Computed values

Within DFT (r2SCAN), a K interstitial defect in BiSrO₃ (space group P2₁/c) (remark: may include the filling of a band) is found to have a binding energy of one added K atom of -1.58 eV and a voltage for one added K atom of -1.58 V.

Within r²SCAN+rVV10, a K interstitial defect in ZnMg₃Te₄ (space group P4̄3m) (remark: with the framework broken) is found to have a binding energy of one added K atom of -0.89 eV.